DFT results

We ran r2SCAN+rVV10 on pseudomorphic titanium on rhodium (110) (3 ML) (remark: the slab's magnetism may be an artefact) and found that its electronic work function (EWF) is 3.40 eV, its shortest distance between the first layer and substrate Rh atoms is 2.61 Å, its net Bader charge per atom of the first layer is 1.05 e, its unsigned Hirshfeld spin moment per atom in the outermost layer is 0.55 μB and its d-band center (ε_d) of the topmost layer relative to E_F is 1.24 eV.
When F-terminated TiN(111) (a full F monolayer on the sites of the next N layer) (in-plane cell area 0.93 nm²) is calculated with r2SCAN+rVV10, the vacuum level relative to the Fermi level, E_vac − E_F is 4.31 eV.
When Ti5Si3(0001) slab with Si/Ti termination and a CHC adsorbate layer (slab cell with a surface area of 1.44 nm²) is calculated with rev-vdW-DF2 (remark: the program warned about an electronic state), the work function of the adsorbate-covered surface at 0.7 per nm² is 4.55 eV, the mean Bader charge per adsorbate at 0.7 per nm² is -1.93 e, the work function of the adsorbate-covered surface at 2.8 per nm² is 4.48 eV, the mean Bader charge per adsorbate at 2.8 per nm² is -1.98 e, the work function of the adsorbate-covered surface at 3.5 per nm² is 4.38 eV and the work function of the adsorbate-covered surface at 5.6 per nm² is 4.25 eV.
When a freestanding 1.48-nm-thick (110)-oriented thin film of AlIr in Pm-3m (7-layer slab) is calculated with PBEsol on rescaled r2SCAN geometries (remark: this method missed its lab check on elements' work functions), the workfunction ϕ is 5.13 eV.
We ran rev-vdW-DF2 on an adlayer of CH3C on Si-terminated NbSi2(10-12) (1.53 nm² cell) (remark: the surface itself rearranges) and found that its work function of the adsorbate-covered surface at 6.5 per nm² is 3.76 eV, its mean Bader charge per adsorbate at 6.5 per nm² is -1.62 e, its work function of the adsorbate-covered surface at 7.8 per nm² is 3.61 eV, its mean Bader charge per adsorbate at 7.8 per nm² is -1.59 e, its work function of the adsorbate-covered surface at 9.8 per nm² is 3.65 eV and its mean Bader charge per adsorbate at 9.8 per nm² is -1.56 e.
We ran r2SCAN+rVV10 on pseudomorphic Mo on Ir(110) (3 monolayers) and found that its electronic work function (EWF) is 4.13 eV, its shortest distance between the first layer and substrate Ir atoms is 2.66 Å, its net Bader charge per atom of the first layer is 0.66 e, its unsigned Hirshfeld spin moment per atom in the outermost layer is 0.00 μB and its d-band center (ε_d) of the topmost layer relative to E_F is -0.09 eV.
When pseudomorphic tungsten on vanadium (110) (3 ML) is calculated with r2SCAN+rVV10 (remark: the slab's magnetism may be an artefact), the electronic work function (EWF) is 5.24 eV, the shortest distance between the first layer and substrate V atoms is 2.68 Å, the net Bader charge per atom of the first layer is -0.27 e, the unsigned Hirshfeld spin moment per atom in the outermost layer is 0.00 μB and the d-band center (ε_d) of the topmost layer relative to E_F is -0.08 eV.
When CH3O adsorbed on PtSi(011) with Si termination (axes b < a < c) (slab cell with a surface area of 1.58 nm²) is calculated with rev-vdW-DF2 (remark: the surface itself rearranges; at best metastable in rev-vdW-DF2; may be far too high, as forms that rebuild the surface were set aside), the work function of the adsorbate-covered surface at 8.9 per nm² is 3.40 eV and the mean Bader charge per adsorbate at 8.9 per nm² is -0.81 e.